DFT results

| crystal | symmetry | functional | remark | result |
|---|---|---|---|---|
| rhombohedral Bi1 O6 Ra2 Ta1 | R3̄ | r²SCAN | - | electron DOS mass m_de 1.9 mₑ; effective conduction band density of states (300 K) 6.7e+19 cm^-3; spacing of the two lowest CBs 0.16 eV; hole effective mass 0.40 mₑ; m_dh* 0.91 mₑ; effective density of states for holes at room temperature 2.2e+19 cm^-3 |
| orthorhombic La1 Ni10 Sc1 | Pmmm | r²SCAN | - | ΔH_f -0.24 eV/atom |
| tetragonal Al1 Au4 Ba2 Ge3 | P4̄m2 | r²SCAN | - | magnitude of e²qQ/h at the Al site 5.71 MHz; highest nuclear quadrupole resonance frequency of aluminum 1.71 MHz |
| ErIrGa | Pnma | r²SCAN | metallic, and in good metals electrons carry most of the heat | ratio of bulk to shear moduli (K/G) 3.71; v_l 3.84 km s⁻¹; S-wave velocity V_S 1.71 km s⁻¹; average sound velocity 1.93 km s⁻¹; Debye temperature (Θ_D) 217 K; κ_L,min 0.58 W/mK |
| cubic Hf1 Ni1 Pd1 Zn1 | F4̄3m | r²SCAN | - | absorption cross section per unit volume of a small sphere in water from 400 to 700 nm 21 μm²/μm³; absorption cross section per unit volume of a small sphere in water from 700 to 1350 nm 7.2 μm²/μm³ |
| monoclinic Co3 Mn3 O16 Sn2 | Cm | r2SCAN+U | - | largest sphere-integrated spin magnetic moment 2.63 μ_B |
| hexagonal B1 Ba1 Pd4 | P6/mmm | r²SCAN | - | absorptive part of the interband relative permittivity at 3 eV 12; absorptive part of the interband relative permittivity at 5 eV 5.4 |
| cubic B12 Ca1 La1 | Fm3̄m | r²SCAN | - | principal component of the electric field gradient at the calcium site 0.00 ×10²¹ V/m²; principal component of the electric field gradient at the lanthanum site 0.00 ×10²¹ V/m²; principal component of the electric field gradient at the boron site -1.12 ×10²¹ V/m²; asymmetry parameter η of the B EFG tensor 0.06; magnitude of e²qQ/h at the B site 1.10 MHz; highest nuclear quadrupole resonance frequency of boron 0.549 MHz |
| rhombohedral Mn1 O3 W1 | R3̄ | r2SCAN+U | - | average Bader volume per Mn atom 10.1 Å3; average Bader volume per W atom 11.2 Å3; average Bader volume per O atom 12.5 Å3 |
| orthorhombic Au1 Cu3 Ge1 | Cmcm | r²SCAN | - | absorption cross section per unit volume of a small sphere in water from 400 to 700 nm 19 μm²/μm³; absorption cross section per unit volume of a small sphere in water from 700 to 1350 nm 3.3 μm²/μm³ |
| tetragonal Mn2 Ta3 W1 | P4/mmm | r²SCAN | - | interband ε_2 averaged over 800–2500 nm 30 |
| monoclinic C₄H₆ClCuN₁₀ | P2/c | HSE | - | calculated E_g 1.40 eV |
| trigonal Al2 Am1 O8 Si2 | P3̄c1 | r²SCAN | - | ΔH_f -3.16 eV/atom |
| tetragonal Cu2 S2 Sr1 | I4₁/amd | r²SCAN | - | distance between the nearest copper and sulfur atoms 2.14 Å; distance between the nearest strontium and sulfur atoms 2.98 Å |
| tetragonal Ir1 Pd1 V2 | P4/mmm | r²SCAN | - | largest sphere-integrated spin magnetic moment 0.69 μ_B; average spin splitting within 1 eV below the valence band maximum 0.093 eV; mean spin-splitting energy over the first 1 eV of the unoccupied bands 0.11 eV; maximal spin polarization P of the charge current 9 %; energy change from the most favourable altermagnetic order to the most favourable competing order 4.4 meV per magnetic atom |
| MoO2ICl | Cc | r2SCAN+rVV10 | - | average Bader volume per Mo atom 10.3 Å3; average Bader volume per O atom 14.3 Å3; average Bader volume per I atom 42.2 Å3; average Bader volume per Cl atom 31.1 Å3 |
| monoclinic Cu2 Hf1 S2 Se1 | C2/m | r²SCAN | - | ΔH_f -0.96 eV/atom |
| tetragonal Ba1 Ge2 Ir1 Ru1 | I4̄m2 | r²SCAN | - | mean Bader charge on barium atoms 1.30 e; mean Bader charge on ruthenium atoms -0.37 e; mean Bader charge on iridium atoms -0.91 e; mean Bader charge on germanium atoms -0.01 e |
| Rb2KAg3As2 | R-3m | r2SCAN+rVV10 | - | electron effective mass 0.34 mₑ |
| MnCu4Al | Cmmm | r²SCAN | - | ΔH_f -0.15 eV/atom |
| rhombohedral Cl3 Fr1 Tl1 | R3̄ | r2SCAN+rVV10 | - | ΔH_f -1.60 eV/atom |
| cubic Au1 Ba3 Sr1 | Pm3̄m | r²SCAN | - | bandgap calculated with spin–orbit coupling (SOC) 0.00 eV |
| orthorhombic Ag3 Ga2 Mg1 | Cmmm | r²SCAN | - | principal component of the electric field gradient at the magnesium site -0.71 ×10²¹ V/m²; asymmetry parameter η of the Mg EFG tensor 0.04; magnitude of e²qQ/h at the Mg site 3.40 MHz; highest nuclear quadrupole resonance frequency of magnesium 1.02 MHz; principal component of the electric field gradient at the gallium site 1.32 ×10²¹ V/m²; asymmetry parameter η of the Ga EFG tensor 0.11 |
| tetragonal Mg4 Sr3 Y1 | P4/mmm | r²SCAN | - | electronic density of states at the Fermi level N(E_F) 0.83 per eV per atom |
| monoclinic Bi1 La2 O5 | C2 | HSE | - | calculated direct gap E_g^dir 2.49 eV; bandgap calculated with spin–orbit coupling (SOC) 2.02 eV; calculated smallest direct gap including spin–orbit coupling (SOC) 2.45 eV |
| tetragonal Al1 Hf5 Zn4 | P4/mmm | r²SCAN | - | 450 nm reflectance 56 %; 550 nm reflectance 56 %; 633 nm reflectance 56 %; 650 nm reflectance 56 % |
| tetragonal Ni1 Rh4 W3 | I4/mmm | r²SCAN | - | principal component of the electric field gradient at the nickel site -1.18 ×10²¹ V/m²; asymmetry parameter η of the Ni EFG tensor 0.00; magnitude of e²qQ/h at the Ni site 4.62 MHz; highest nuclear quadrupole resonance frequency of nickel 2.31 MHz; principal component of the electric field gradient at the rhodium site -1.28 ×10²¹ V/m²; asymmetry parameter η of the Rh EFG tensor 0.93 |
| monoclinic Al10 O19 Si2 | Pm | r²SCAN | - | ΔH_f -3.17 eV/atom |
| monoclinic Bi1 Mg1 Zn1 | C2/m | r2SCAN+rVV10 | - | bare Drude plasma energy 3.31 eV; minimum unscreened plasma energy over polarizations 2.63 eV; energy of the lowest plasmon mode 11.72 eV; solar absorptivity of the opaque material 43 %; luminous transmittance T_lum for a 10 nm thin film 15 %; hyperbolic window width 0.06 eV |
| orthorhombic Al1 Mg2 Zn1 | Amm2 | r²SCAN | - | ω_p 7.50 eV; v_F,rms 10.9 ×10⁵ m/s; ρλ 10.2 ×10⁻¹⁶ Ω m²; lowest plasma frequency ω_p 6.45 eV; largest principal plasma frequency 8.74 eV; electrical resistivity times electron mean free path (ρ·λ) for transport along the best axis 8.01 ×10⁻¹⁶ Ω m² |
| tetragonal As2 Ca2 K1 Rb1 | P4mm | r2SCAN+rVV10 | - | electron effective mass 0.28 mₑ |
| tetragonal Ba1 Ir1 Mn1 P2 | I4̄m2 | HSE | - | calculated E_g 0.00 eV |